{"compound": "clean TiN(100) surface", "system": "reaction Ru(EtCp)(NC4H4) → Ru(EtCp)* + NC4H4* (Ru(EtCp)(NC4H4) = (ethylcyclopentadienyl)(pyrrolyl)ruthenium), 1.16 nm² cell", "method": "RPBE//r²SCAN+rVV10", "remark": "r2SCAN+rVV10 missed its lab check on barriers; a higher saddle may lie on the way; a lower, reacted state exists; an approximate top, which may be no true saddle", "activation barrier (from the adsorbed state) [eV]": 1.42}
{"compound": "a-MoO3 surface (4.1 OH nm⁻²) representing the native oxide of molybdenum", "system": "reaction Ru(tmm)(CO)3 → Ru(tmm)(CO)2* + CO (Ru(tmm)(CO)3 = tricarbonyl(trimethylenemethane)ruthenium), 1.46 nm² cell", "method": "HSE06-D3(BJ)//r²SCAN+rVV10", "remark": "r2SCAN+rVV10 missed its lab check on barriers; an approximate top, which may be no true saddle; its electronic state is in doubt; one patch of a glass that a learned potential made", "activation barrier (from the adsorbed state) [eV]": 1.75, "transition-state energy (relative to the separated reactants) [eV]": 1.03}
{"compound": "clean Co(0001)", "system": "reaction Ru(PhEt)(Et-chd) → Ru(Et-chd)* + PhEt* (Ru(PhEt)(Et-chd) = (1-ethyl-1,4-cyclohexadiene)(ethylbenzene)ruthenium), 1.47 nm² cell", "method": "RPBE//r²SCAN+rVV10", "remark": "r2SCAN+rVV10 missed its lab check on barriers; from a constrained structure, not a true saddle; the adsorbed molecule has a nearly broken bond", "activation barrier (from the adsorbed state) [eV]": -0.25}
{"compound": "clean TiC(100) surface", "system": "reaction Ru(tmm)(CO)3 → Ru(tmm)(CO)2* + CO* (Ru(tmm)(CO)3 = tricarbonyl(trimethylenemethane)ruthenium), 1.21 nm² cell", "method": "rev-vdW-DF2//r²SCAN+rVV10", "remark": "r2SCAN+rVV10 missed its lab check on barriers; a lower, reacted state exists", "activation barrier (from the adsorbed state) [eV]": 0.67}
{"compound": "amorphous HfO2 with 6.7 OH per nm², carrying the product of Ru(dmbd)(CO)3 → Ru(dmbd)(CO)2* + CO", "system": "reaction Ru(dmbd)(CO)2* + H2 → RuH(CO)2(dmbd·H)*, 1.19 nm² cell", "method": "optB88-vdW//r²SCAN+rVV10", "remark": "not checked against measurements; one patch of a glass that a learned potential made; the precursor's own reaction is doubtful", "activation barrier (from the adsorbed state) [eV]": 1.59, "transition-state energy (relative to the separated reactants) [eV]": 1.46, "reaction energy (from the separated reactants to the adsorbed products) [eV]": -0.49}
{"compound": "bare β-Mo2N(001)", "system": "reaction Hf(NMe2)4 → Hf(NMe2)3* + NMe2* (Hf(NMe2)4 = tetrakis(dimethylamido)hafnium), 1.44 nm² cell", "method": "r²SCAN+rVV10", "remark": "this method missed its lab check on barriers; its electronic state is in doubt; r2SCAN+rVV10's magnetism here may be an artefact; the saddle may be that of another motion; the slab has a lower form", "activation barrier (from the adsorbed state) [eV]": 0.71, "transition-state energy (relative to the separated reactants) [eV]": -3.41}
{"compound": "4H-SiC(0001), with one OH on each top Si atom", "system": "reaction O-H* + Hf(NEtMe)4 → O-Hf(NEtMe)3* + HNEtMe (Hf(NEtMe)4 = tetrakis(ethylmethylamido)hafnium), 1.80 nm² cell", "method": "r²SCAN+rVV10", "remark": "this method missed its lab check on barriers; on the hexagonally stacked one of this polytype's two terraces", "activation barrier (from the adsorbed state) [eV]": 0.16, "transition-state energy (relative to the separated reactants) [eV]": -0.66}
{"compound": "amorphous SiO2 with 4.1 OH/nm²", "system": "reaction O-[C3H9Si]* + Cu(dmap)2 → O-Cu(dmap)* + [C3H9Si]dmap (Cu(dmap)2 = bis(1-dimethylamino-2-propoxo)copper) at a full inhibitor layer of (dimethylamino)trimethylsilane (bound by SiMe3(NMe2) + H* → SiC3H9* + C2H7N; 2.8 per nm²), 1.45 nm² cell", "method": "rev-vdW-DF2//r²SCAN+rVV10", "remark": "not checked against measurements; an unconfirmed saddle; crowded by its periodic images; one patch of a glass that a learned potential made; the slab has a lower form", "activation barrier (from the adsorbed state) [eV]": 2.51}
{"compound": "clean Cu(111)", "system": "reaction SiMe2Cl2 → SiMe2Cl* + Cl* (SiMe2Cl2 = dichlorodimethylsilane), 0.88 nm² cell", "method": "rev-vdW-DF2//r²SCAN+rVV10", "remark": "r2SCAN+rVV10 missed its lab check on barriers", "activation barrier (from the adsorbed state) [eV]": 0.90, "transition-state energy (relative to the separated reactants) [eV]": 0.51}
{"compound": "clean W(110)", "system": "reaction [C6H6N]* + WF6 → F* + [C6H6N]WF5* at a full inhibitor layer of aniline (bound by aniline → C6H6N* + ½ H2; 2.7 per nm²), 1.48 nm² cell", "method": "r²SCAN+rVV10", "remark": "not checked against measurements; from a constrained structure, not a true saddle; the adsorbed precursor is ionized, so this holds only at about one per cell", "activation barrier (from the adsorbed state) [eV]": 1.21}
{"compound": "Ru(0001) surface with a full monolayer of hydrogen adsorbed at fcc sites", "system": "reaction RuCp2 → Ru(C5H5)* + C5H5* (RuCp2 = bis(cyclopentadienyl)ruthenium), 1.01 nm² cell", "method": "RPBE//r²SCAN+rVV10", "remark": "r2SCAN+rVV10 missed its lab check on barriers; the saddle covers only part of the step; the saddle may be that of another motion", "activation barrier (from the adsorbed state) [eV]": 2.72, "transition-state energy (relative to the separated reactants) [eV]": 2.97}
{"compound": "amorphous InGaZnO4 with 6.9 OH/nm²", "system": "reaction [C6H5N]H* + Ru(EtCp)2 → [C6H5N]Ru(EtCp)* + EtCpH (Ru(EtCp)2 = bis(ethylcyclopentadienyl)ruthenium) at a full inhibitor layer of aniline (bound by aniline + OH* → C6H6N* + H2O; 4.3 per nm²), less one molecule per cell,, 1.16 nm² cell", "method": "HSE06-D3(BJ)//r²SCAN+rVV10", "remark": "not checked against measurements; a higher saddle may lie on the way; crowded by its periodic images; one patch of a glass that a learned potential made; the slab has a lower form", "activation barrier (from the adsorbed state) [eV]": 4.72}